According to r2SCAN+rVV10, MoGaOCl4 in C2 has an average Ga-site bond length (8 nearest neighbors) of 3.180 angstrom.
At the optB88-vdW level, Ti4NbS5Se5 in P3m1 shows a calculated band gap E_g of 0.00 eV.
According to DFT-HSE06, B4PAs2Sb in R3m has an a of 3.415 angstrom, a unit-cell parameter c of 33.54 angstrom, a density of 5.085 g/cm3, a ⟨d_NN⟩ of 2.047 angstrom, a shortest P–neighbor distance in the first coordination shell of 1.927 angstrom and a longest P–neighbour distance in the first coordination sphere of 2.065 angstrom.
At the optB88-vdW level, antifluorite lithium oxide (+2.25% shear strain between [001] and [110]) shows a strain energy E_s of 0.757 meV/atom and a tangential stress of 1.295 GPa.
At the GW (G₀W₀@r2SCAN) level, ordered In0.6Al0.4As in R3m (+4.5% uniaxial strain along [0001]) shows a calculated band gap E_g of 0.63 eV.
At the WC level, CoIrPt4 in C2/m (remark: doubtful: it includes the strain energy of another functional's geometry) shows a mixing enthalpy with respect to Immm IrPt2 and Immm CoPt2 of -9.251 meV/atom.
According to DFT-PBEsol, Hg8S5Te3 in P3m1 (remark: without LO-TO splitting) has a highest phonon wavenumber at q = 0 (without LO–TO splitting) of 269 1/cm.
According to PET-OMat-S+D3(BJ) (machine-learned potential), CsRbLa2O4 in P-6m2 has a volume per atom of 20.2 Å^3/atom.